Simulation summary

1. the reaction CH3CO* → CH3C* + O* on Ni(111): harmonic transition-state theory on rev-vdW-DF2 (remark: this method missed its lab check on barriers) log10(k1/s⁻¹), forward step, T = 200 °C 2.9, log10(k1/s⁻¹), forward step, T = 300 °C 4.6, log10(k1/s⁻¹), forward step, T = 400 °C 5.8, log10 of the reverse rate constant in s⁻¹ at 300 °C, per site at unit coverages 0.3
2. the aqueous cleavage of the Si-N bond of Si(OH)3-N(CH3)2 (a cluster model of SiCN) by water, 3 further explicit waters, in pure water, associative path: r2SCAN-D4/SMD//B3LYP-D4 (remark: this method missed its lab check) ΔG of the reactant complex vs. separated reactants (25 °C) -12.1 kJ/mol, relative Gibbs free energy of TS1 (Si-O bond forming and 2 H transfers, 25 °C, separated reactants set to zero) 34.4 kJ/mol, G(adduct intermediate) − G(separated reactants) at 25 °C -20.9 kJ/mol, ΔG‡ of the second TS (Si–N scission with H transfer, 25 °C) measured from the separated reactants -7.4 kJ/mol, ΔGPC relative to isolated reactants (T = 25 °C) -66.2 kJ/mol
3. H₃O⁺-assisted cleavage of the Si–N bond of Si(NH₂)₃-NH₂ (a Si3N4 model cluster) by HF in water, 3 further explicit waters, etchant at 1 mol/L, its parts already together, associative path: ωB97M-V/SMD//B3LYP-D4 (remark: this method missed its lab check) Gibbs free energy of the third intermediate (adduct) relative to the separated reactants at 25 °C -118.1 kJ/mol, free energy of the adduct INT4 relative to the isolated reactants at 25 °C -111.5 kJ/mol, G_rel (TS4, Si-F formation, 25 °C, zero at separated reactants) -89.2 kJ/mol, ΔG for forming the fifth intermediate, an adduct, from the separate reactants at 25 °C -161.0 kJ/mol, free energy of the sixth intermediate, an adduct, with respect to the isolated reactants at 25 °C -162.7 kJ/mol, ΔG(TS5, Si-N breaking) at 25 °C relative to separated reactants -135.8 kJ/mol
4. gaseous WCl2, name: tungsten dichloride: ωB97M-V//ωB97X-D3(BJ) (remark: a ground state's spin is unsure) electronic energy of the triplet state with respect to the quintet state 0.04 eV
5. cubic gallium monoarsenide, Na_Ga defect: HSE06 shortest Na–As bond length, q = 0 2.73 Å, Na off-site displacement, q = 0 0.99 Å, shortest Na–As bond length, q = -1 2.60 Å, Na off-site displacement, q = -1 0.59 Å
6. AlN(10-10), with one NH2 on each top Al and one H on each top N, reaction N-AlEt2* + H → N-AlEt* + C2H6 (ligand's removal by a hydrogen atom; following N-H* + AlEt3 → N-AlEt2* + C2H6; the grafted Al is bonded to one N and one NH2 of the surface), 0.93 nm² cell: r2SCAN+rVV10 (remark: not checked against measurements) ΔE‡ (from the adsorbed state) 0.64 eV, relative energy of the transition state (zero = separated reactants) 0.46 eV, Ea,rev (from adsorbed products) 2.10 eV, Ea,overall incl. desorption (largest energy increase from any state to a later one) 0.64 eV
7. 4H-carborundum, Mnᵢ defect, 4H polytype, charge +1: HSE06 radial distance R of the 3 nearest Si atoms from Mn 2.09 Å, Mn–Si stretching force constant for the 3 nearest Si neighbors 14.1 eV/Å², radial distance R of the 3 nearest C atoms from Mn 2.15 Å, Mn–C stretching force constant for the 3 nearest C neighbors 8.2 eV/Å², interatomic distance r between Mn and its 4th–6th closest C atoms 2.21 Å, bond-stretching force constant k between Mn and its 4th through 6th closest C atoms 5.2 eV/Å²
8. abstraction reaction GeCl₄ + H → GeCl₃ + HCl in the gas phase: transition-state theory with Eckart tunneling on ωB97M-V//ωB97X-D3(BJ) log10 of the per-collision reaction probability at 100 °C in the high-pressure limit -7.6, log10 of the per-collision reaction probability at 200 °C in the high-pressure limit -6.3, log10 of the per-collision reaction probability at 300 °C in the high-pressure limit -5.5, log10 of the per-collision reaction probability at 400 °C in the high-pressure limit -4.9
9. amorphous InGaZnO4 of low density (5.24 g/cm³), Ga atom (with a share of the trapped electrons; neighbours O at 1.86, 1.89 and 1.91 Å; nearest metal Ga at 2.57 Å; 1.57 Å from the defect) at an O vacancy (charge 0; the missing O was bonded to 2 Ga and 1 Zn; nearest metals Ga at 1.4 Å, Ga at 1.6 Å, Zn at 2.2 Å, Ga at 3.3 Å and In at 3.3 Å): r2SCAN (remark: not checked against measurements; a learned potential made the glass; with the core hole its sign may differ) initial-state ΔBE(Ga 1s) vs. the Ga mean in the defect-free film 0.10 eV, initial-state Ga 1s core-level binding energy shift relative to the same atom in the defect-free structure 0.25 eV
10. amorphous-phase Ga₂O₃, O atom (neighbours Ga at 1.83 Å (which has 4 O), Ga at 1.90 Å (5 O), Ga at 1.99 Å (5 O)), defect-free, quenched sample 2, 1 eV broadening, energy scale calibrated to ZnO's measured peak: LAK with a full core hole on r2SCAN geometries (remark: not checked against measurements; a learned potential made the glass) O K-edge absorption cross section at the 1st of 2 peaks 0.99 Mb, oxygen K-edge photoabsorption cross section at peak 2 of 2 1.23 Mb
11. In-substituted polar orthorhombic HfO₂ with In on 18.8% of cation sites and 4.69% of the O sites vacant to compensate it, stress-free, one quasi-random Hf26In6O61 cell: r2SCAN+rVV10 (remark: not checked against measurements) B_VRH 203 GPa, polycrystalline shear modulus in the Hill approximation 87 GPa
12. AlAu (P2₁/m): PBEsol + Boltzmann transport (remark: the same calculation in r2SCAN missed its lab check) mean free path λ = ρλ/ρph at 295 K, xx component along a 11.8 nm, electron mean free path at 295 K, as ρλ over the phonon-limited resistivity, yy, along b 11.5 nm, λzz at 295 K from ρλ/ρph 14.2 nm, electron MFP weighted by current contribution, xx component along a, T = 295 K 12.4 nm, current-weighted electronic mean free path along b (yy) at T = 295 K 13.2 nm, current-weighted mean free path λzz at 295 K 15.6 nm